DFT results

crystal & space group & system & functional & electron affinity [eV] \\
\hline
LaO$_{2}$(010) & Amm2, #38 & slab thickness = 3.7 Å & HSE & 0.95 \\
In$_{2}$MnTeO$_{8}$(010) & Cmmm, #65 & slab thickness = 10.4 Å & HSE & 6.50 \\